Simulation summary

Calculations on WSbI (P-6m2) with LDA yield a formation energy of 0.4 eV/atom.